Calculated properties

r²SCAN run on MgAs2Se4 in C2/m finished: dE_g/dP = -153 meV/GPa, theoretical hydrostatic deformation potential of the gap (dE_g/dlnV) = 4.12 eV, theoretical rate of change of the minimum vertical gap with the natural logarithm of volume = 1.80 eV, bulk modulus B = 26.9 GPa
r²SCAN run on LiCeF5 (lithium cerium fluoride) in I41/a finished: dE_g/dP = 2.2 meV/GPa, theoretical hydrostatic deformation potential of the gap (dE_g/dlnV) = -0.13 eV, theoretical rate of change of the minimum vertical gap with the natural logarithm of volume = -0.73 eV, bulk modulus B = 57.7 GPa
r2SCAN+rVV10 run on NaAlI4 in Pnma finished: dE_g/dP = -145 meV/GPa, theoretical hydrostatic deformation potential of the gap (dE_g/dlnV) = 1.54 eV, theoretical rate of change of the minimum vertical gap with the natural logarithm of volume = 0.29 eV, bulk modulus B = 10.6 GPa
r²SCAN run on AgRhSe2 (silver rhodium selenide) in R-3m finished: dE_g/dP = -22.7 meV/GPa, theoretical hydrostatic deformation potential of the gap (dE_g/dlnV) = 1.74 eV, theoretical rate of change of the minimum vertical gap with the natural logarithm of volume = 0.60 eV, bulk modulus B = 76.6 GPa
r²SCAN run on Y2VO4(PO4) in I-4m2 finished: dE_g/dP = 13.4 meV/GPa, theoretical hydrostatic deformation potential of the gap (dE_g/dlnV) = -1.86 eV, theoretical rate of change of the minimum vertical gap with the natural logarithm of volume = -1.86 eV, bulk modulus B = 138 GPa
r²SCAN run on magnesium sulphide in P42/mnm finished: dE_g/dP = 74.8 meV/GPa, theoretical hydrostatic deformation potential of the gap (dE_g/dlnV) = -3.97 eV, theoretical rate of change of the minimum vertical gap with the natural logarithm of volume = -3.97 eV, bulk modulus B = 53.0 GPa; vs measured: MgS (Fm-3m): bulk modulus = 78.9 GPa
r²SCAN run on LaYCrN4 (lanthanum yttrium chromium nitride) in P21/m finished: dE_g/dP = 0.1 meV/GPa, theoretical hydrostatic deformation potential of the gap (dE_g/dlnV) = -0.01 eV, theoretical rate of change of the minimum vertical gap with the natural logarithm of volume = -0.13 eV, bulk modulus B = 102 GPa
r2SCAN+U run on Ni6OF11 in P1 finished: dE_g/dP = -34.1 meV/GPa, theoretical hydrostatic deformation potential of the gap (dE_g/dlnV) = 4.19 eV, volume scaling exponent of the magnetic moment = 0.05, bulk modulus B = 123 GPa
r2SCAN+rVV10 run on Ba2PH in P21/c finished: dE_g/dP = -25.2 meV/GPa, theoretical hydrostatic deformation potential of the gap (dE_g/dlnV) = 0.79 eV, theoretical rate of change of the minimum vertical gap with the natural logarithm of volume = 0.79 eV, bulk modulus B = 31.3 GPa
r2SCAN+U run on Rb2KMn2F7 in I4/mmm finished: dE_g/dP = 17.9 meV/GPa, theoretical hydrostatic deformation potential of the gap (dE_g/dlnV) = -0.92 eV, theoretical rate of change of the minimum vertical gap with the natural logarithm of volume = -0.91 eV, volume scaling exponent of the magnetic moment = 0.05, bulk modulus B = 51.7 GPa
r2SCAN+rVV10 run on CdGe2Br6 in C2/m finished: dE_g/dP = -78.4 meV/GPa, theoretical hydrostatic deformation potential of the gap (dE_g/dlnV) = 1.45 eV, theoretical rate of change of the minimum vertical gap with the natural logarithm of volume = 2.28 eV, bulk modulus B = 18.6 GPa
r2SCAN+rVV10 run on C13H23BN2 in P21 finished: dE_g/dP = -20.6 meV/GPa, theoretical hydrostatic deformation potential of the gap (dE_g/dlnV) = 0.26 eV, theoretical rate of change of the minimum vertical gap with the natural logarithm of volume = 0.23 eV, bulk modulus B = 12.8 GPa